DFT results

[Zr(C4H4O5)(OH)2(H2O)2]⁰(aq), distorted pentagonal bipyramidal, singlet, ligand bound by 1 alcohol OH and 2 carboxyl O, protonated at coordinated alcohol O; ligand, in any protonation state: L-malate / ωB97M-V/SMD//B3LYP-D4 with no outer waters / lowest Wiberg bond order from Zr to the ligand's carboxyl O 0.47 / highest Wiberg bond order from Zr to the ligand's carboxyl O 0.49 / Wiberg bond order from Zr to the ligand's alcohol OH 0.29 / lowest Wiberg bond order from Zr to hydroxide 0.83 / highest Wiberg bond order from Zr to hydroxide 0.89 / lowest Wiberg bond order from Zr to water 0.29